First-principles data

Crystal & Case & Theory & Remark & Result \\
\hline
polar orthorhombic (Pca21) ZrO₂ with Be on 3.12% of the cation sites and compensating vacancies on 1.56% of the O sites & (001) layer biaxially strained by 0%, one Zr₃₁BeO₆₃ quasirandom cell, no configurational averaging & HSE06 on r²SCAN+rVV10 geometries & not checked against measurements & calculated energy band gap (counting any defect levels) 5.2 eV \\
Sn-doped m-Hf₀.₅Zr₀.₅O₂ (P21/c), 6.25 cat% Sn & in-plane lattice fixed to the polar phase's (001) plane at 0% biaxial strain, most stable orientation of this phase, one Hf₁₅Zr₁₅Sn₂O₆₄ special quasirandom structure & HSE06 on r²SCAN+rVV10 geometries & not checked against measurements & calculated energy band gap (counting any defect levels) 5.3 eV \\
180° ferroelectric domain wall lying in the (314̄0) plane of wurtzite SiC & IDB*-type boundary kinked every 3½ cells, advancing by displacement of its kinks & HSE06 on r²SCAN+rVV10 geometries & not checked against measurements; small changes of the gap are unreliable & calculated energy band gap (of a single domain, on the supercell's k-mesh) 3.2 eV; calculated energy band gap (with the walls, on the supercell's k-mesh) 3.3 eV; VBM energy measured from the VBM of a single domain 0.01 eV; change in conduction band minimum from the single-domain value 0.06 eV \\
cubic rocksalt (B1) Ga₀.₇₅Sc₀.₂₅N with 8.33% gadolinium substitution on the cation sublattice & zero external stress, random alloy modelled by one Ga₃₂Sc₁₂Gd₄N₄₈ SQS & HSE06 on r²SCAN+rVV10 geometries & this method missed its lab check; 4f levels left out & calculated energy band gap (counting any defect levels) 2.6 eV \\
antipolar orthorhombic (Pbca) ZrO2 with Y on 6.25% of the cation sites and compensating vacancies on 1.56% of the O sites, with the dopants filling adjacent cation planes in turn, normal to the polar phase's c axis & no applied stress or strain, modeled with a Zr₃₀Y₂O₆₃ cell & HSE06 on r²SCAN+rVV10 geometries & not checked against measurements & calculated energy band gap (counting any defect levels) 4.9 eV \\
cubic rocksalt (B1) Ga₀.₇₅Sc₀.₂₅N with 12.5% gadolinium substitution on the cation sublattice & zero external stress, random alloy modelled by one Ga₃₀Sc₁₂Gd₆N₄₈ SQS & HSE06 on r²SCAN+rVV10 geometries & this method missed its lab check; 4f levels left out & calculated energy band gap (counting any defect levels) 2.6 eV \\
layered hexagonal (held flat) Al0.75Sc0.25N with Y on 12.5% of the cation sites & stress-free, one quasi-random Al30Sc12Y6N48 cell & HSE06 on r²SCAN+rVV10 geometries & this method missed its lab check & calculated energy band gap (counting any defect levels) 2.7 eV \\
tetragonal HfO₂ in P42/nmc with Al at 12.5% and Ti at 6.25% of the cation sites and O vacancies at 3.12% of the O sites for charge neutrality & zero external stress, random alloy modelled by one Hf₂₆Al₄Ti₂O₆₂ SQS & LDA & not checked against measurements; the tetragonal cell is distorted, and is tetragonal only on average & calculated energy band gap (counting any defect levels) 3.0 eV \\
rutile TiO2 with 2 La for Ti and 1 O vacancy in 8 formula units & lowest arrangement found, (001) film at 0% biaxial strain, space group P1 & DD-PBE0 on r²SCAN+rVV10 geometries & not checked against measurements; the rutile cell is partly reconstructed & calculated energy band gap 4.5 eV \\
(Sc, Ta) co-doped TiO₂ in the α-PbO₂ structure (2 Sc and 2 Ta on Ti sites per 8 f.u.) & lowest in energy of the arrangements tried, relaxed to σij = 0, P1̄ space group & HSE06 on r²SCAN+rVV10 geometries & not checked against measurements; the α-PbO2-type cell's phonons weren't tested & calculated energy band gap 4.6 eV \\
sphalerite-structure GaN:(Ca,Zr) with 16.7 at.% Ca and 16.7 at.% Zr relative to all cations & zero external stress, random alloy modelled by one Ga₃₂Ca₈Zr₈N₄₈ SQS & LDA & the same calculation in HSE06 missed its lab check & calculated energy band gap (counting any defect levels) 1.6 eV \\
polar orthorhombic (Pca21) HfO2 with Sr on 6.25% of the cation sites and compensating vacancies on 3.12% of the O sites & (111) film at -2% biaxial strain, one quasi-random Hf30Sr2O62 cell & GGA-PBEsol & not checked against measurements & calculated energy band gap (counting any defect levels) 3.8 eV \\